According to PBEsol, Zr2VSi2Ge (Cmmm, orthorhombic) has a formation energy of -0.49 eV/atom.

At the HSE06 level, Mg2HgZnTe4 (Pmm2, orthorhombic) (biaxially strained by +1.6% in the (100) plane, cell otherwise fixed) shows a calculated energy band gap of 1.64 eV.